Computed values

Q: What does RPBE give for zinc-blende AlSb (using the GaSb cell parameters)?
A: The theoretical band gap is 1.09 eV.
In experiments on unstrained AlSb (F-43m), the band gap is 1.63 eV (300 K).

Q: What does MACE-MPA-0 (machine-learned potential) give for SrCaTi2O6 (space group I-42m) (-0.8% biaxial strain in the (001) plane)?
A: The volume is 11.8 Å³/atom.

Task: estimate the PBE result for paraelectric LiNbO3 (space group R-3c) (+1% biaxial strain in the (0001) plane, other dimensions held).
Answer: theoretical smallest direct gap 2.576 eV
Measurements on unstrained LiNbO3 (R3c) find a smallest direct gap of 3.8 eV (single crystal, optical absorption).

Q: What does HSE06@PBE give for cubic HfO3Sr?
A: The theoretical band gap is 5.59 eV.
Measurements on it find a band gap of 6.1 eV (cubic perovskite).

Q: What does PBE give for trigonal MgO2Zn (space group P3m1) ((11-20) in-plane biaxial strain of -0.75%)?
A: The volume is 12.2 Å³/atom.

Task: estimate the PBEsol result for SnSi2C3 (space group I-4m2) (+1.2% biaxial strain in the (001) plane).
Answer: strain normal to the (001) plane -0.988 %

Q: What does PBEsol give for monoclinic CoPdSi (space group Pm)?
A: The mean distance from the Pd site to its 13 nearest neighbours is 2.709 Å.

Q: What does PBE+U give for triclinic Mo2Na2O8V (space group P-1)?
A: The volume is 12.2 Å³/atom.